CdSnO2 (P4mm); LDA+U; electron band mass: 0.36 mₑ
P (Cmce), at p = 1 GPa; optB86b-vdW; density of states N(E) averaged over approximately E_F ± 0.2 eV: 0.035 states/eV per atom